When ordered Sn0.125Si0.875 (R3, rhombohedral) is calculated with GFN1-xTB (tight binding), the atomic volume is 20.5 A^3/atom.

When WMoCSi (Pmm2, orthorhombic) (+1% (100) biaxial strain) is calculated with GGA-PBE, the atomic volume is 13.1 A^3/atom.

When ordered PbZr0.5Hf0.5O3 (P4/mmm, tetragonal) (external pressure of 6 GPa) is calculated with GGA-PBE, the atomic volume is 14.0 A^3/atom.

We ran GGA-PBE on ordered Ge0.5Si0.5O2 (Cmmm, orthorhombic) (+1% uniaxial strain parallel to [010]) and found that its atomic volume is 8.9 A^3/atom.